Simulation summary

N on Si's site with added H near the interface of nitrided SiO2 on 4H-SiC(11-20), interface 1, 2.3 Å inside the 4H-SiC / r2SCAN (remark: one site in one model; one charge is only metastable; the passivant doesn't stay bonded at the defect; includes a wider rearrangement of the stack; the same calculation in HSE06 missed its lab check) / Fermi level above the 4H-SiC VBM at which charge states 0 and -1 have equal formation energy 5.13 eV / Fermi level above the 4H-SiC VBM at which charge states 0 and -2 have equal formation energy 3.83 eV